DFT results

- the gas-phase dissociation MoBr(CO)2 → MoBr(CO) + CO: ωB97M-V//ωB97X-D3(BJ) (remark: not checked against measurements; a ground state's spin is unsure) 0 K bond dissociation energy 1.17 eV
- gas-phase dissociation LiCp → Li + Cp: B2GP-PLYP-D3(BJ)//ωB97X-D3(BJ) (remark: not checked against measurements) 0 K bond dissociation energy 3.66 eV
- cleavage of the SiBr₃–H bond in gas-phase SiHBr₃: r2SCAN-D4//ωB97X-D3(BJ) (remark: not checked against measurements) 0 K bond dissociation energy 3.51 eV
- gas-phase dissociation Ga(NMe2)2 → Ga(NMe2) + NMe2: r2SCAN-D4//ωB97X-D3(BJ) (remark: not checked against measurements) 0 K bond dissociation energy 1.04 eV
- the gas-phase dissociation BMeEt → BMe + C2H5: B2GP-PLYP-D3(BJ)//ωB97X-D3(BJ) (remark: not checked against measurements) 0 K bond dissociation energy 3.09 eV
- cleavage of the MnCl₂–Cl bond in gas-phase MnCl₃: B2GP-PLYP-D3(BJ)//ωB97X-D3(BJ) (remark: not checked against measurements) 0 K bond dissociation energy 1.48 eV
- cleavage of the CBrI–Cl bond in gas-phase CClBrI: B2GP-PLYP-D3(BJ)//ωB97X-D3(BJ) (remark: not checked against measurements) 0 K bond dissociation energy 3.06 eV
- cleavage of the ReOF₄–F bond in gas-phase ReOF₅: B2GP-PLYP-D3(BJ)//ωB97X-D3(BJ) (remark: not checked against measurements) 0 K bond dissociation energy 2.90 eV
- the gas-phase dissociation VO2 → VO + O: B2GP-PLYP-D3(BJ)//ωB97X-D3(BJ) (remark: not checked against measurements) 0 K bond dissociation energy 5.75 eV
- the gas-phase dissociation ZnFBr → ZnBr + F: r2SCAN-D4//ωB97X-D3(BJ) (remark: not checked against measurements) 0 K bond dissociation energy 5.08 eV
- the gas-phase dissociation Sb(OMe)3 → Sb(OMe)2 + OCH3: ωB97M-V//ωB97X-D3(BJ) (remark: not checked against measurements) 0 K bond dissociation energy 3.18 eV
- gas-phase dissociation BMeI → BMe + I: CCSD(T)//ωB97X-D3(BJ) (remark: not checked against measurements) 0 K bond dissociation energy 2.31 eV